compound, symmetry, functional, result
Ca-Ag-Sn compound CaAgSn, Imm2, r2SCAN, average Ca Bader charge 1.39 e; average Ag Bader charge -0.67 e; average Sn Bader charge -0.72 e
La-Y-Co-Cu compound LaYCoCu, Amm2, r2SCAN, average La Bader charge 1.07 e; average Y Bader charge 1.45 e; average Co Bader charge -1.29 e; average Cu Bader charge -1.24 e